compound; symmetry; system; theory; remark; result
O10SbTa3; No. 6; -; GGA-PBEsol; -; "shortest bond length from O to its first coordination sphere 1.823 angstrom; distance from O to its farthest first-shell neighbor 2.038 angstrom"
CPb3; P-4m2; +2% biaxial strain in the (001) plane; GGA-PBE; -; theoretical band gap 0.0 eV
Al3AsSb2; No. 115; -; GGA-PBE; -; "unit-cell parameter a 4.293 angstrom; cell length c 18.17 angstrom; ρ_calc 3.961 g/cm³; average distance from each atom to its closest neighbor 2.607 angstrom; shortest bond length from As to its first coordination sphere 2.542 angstrom; distance from As to its farthest first-shell neighbor 2.543 angstrom"
BrOPr; No. 129; same cell size and shape as PrOCl; GGA-PBE; -; total magnetic moment per atom 0.7 μ_B/atom
ordered Sc0.375In0.25Al0.375N; No. 8; (010) biaxial strain, ε = +1.5%; GGA-PBE; doubtful; m_e* 1.58 m_0
Ag2CuSn; No. 6; uniaxial [010] strain of -1.6%; GGA-PBE; -; "D(E) averaged from about 0.4 eV below to about 0.4 eV above E_F 0.260 states/eV per atom; E_strain 0.924 meV per atom; uniaxial tensile stress (negative in compression) -1.282 GPa"
Mn2FePtZn4; Pmmm; +2% uniaxial strain along [100], other dimensions held; GGA-PBE; -; theoretical band gap 0.0 eV
Pd3IrPt2Ge3; Pm; -; r²SCAN; -; "unit-cell parameter a 6.353 angstrom; b lattice parameter 3.747 angstrom; cell length c 6.360 angstrom; ρ_calc 13.44 g/cm³; average distance from each atom to its closest neighbor 2.489 angstrom; β angle of the conventional unit cell 114.0 deg"
Hg4InSr2Tl; No. 166; uniaxial [0001] strain of -3.6%; MACE-MPA-0 (machine-learned potential); -; "E_strain 5.133 meV per atom; uniaxial tensile stress (negative in compression) -1.739 GPa"
α-AlF3; -; at 2 GPa; WC; doubtful; m_h* (harmonic average over directions) 4.808 m_0
ordered HgCaAs0.5Sb0.5; No. 99; -; GGA-PBE; -; heat of formation -0.5 eV/atom
ordered Hf0.5Zr0.25Ti0.25O2; No. 6; (001) biaxial strain, ε = -3%; GGA-PBEsol; -; "distance from Hf to its farthest first-shell neighbor 2.207 angstrom; (001) out-of-plane strain 3.564 %"
O4PtRu; No. 65; -; vdW-DF; -; heat of formation -0.9 eV/atom
SnGe; P3m1; +2.4% biaxial strain in the (0001) plane; GGA-PBEsol; -; "unit-cell parameter a 4.412 angstrom; cell length c 14.05 angstrom; ρ_calc 5.366 g/cm³; average distance from each atom to its closest neighbor 2.631 angstrom; shortest bond length from Sn to its first coordination sphere 2.652 angstrom; distance from Sn to its farthest first-shell neighbor 2.811 angstrom"
Pt6SnSi; P4/mmm; at 1.5 GPa; GGA-PBEsol; -; theoretical band gap 0.0 eV
kesterite Ag2Se4SiZn; -; -; PET-OMat-S (machine-learned potential); -; heat of formation -0.4 eV/atom